{"compound": "amorphous SiO2 with 4.1 F per nm²", "system": "etch step (*O)SiF3 + H2O(g) → *OH + SiF3(OH)(g) (H2O breaking the last Si-O back bond; once the site has reacted with 2 HF), at the Si that starts bonded to F at 1.56, F at 1.57, F at 1.57 and O at 1.60 Å, whose 1.60 Å bond breaks, 1.45 nm² cell", "method": "r2SCAN+rVV10", "remark": "one patch of a glass that a learned potential made; one site of one small amorphous model; the surface is metastable, as it has a lower form; charges from the smooth valence density", "Bader charge of the reacting Si atom at the transition state [e]": 3.28, "Bader charge of the reacting H atom at the transition state [e]": 0.66}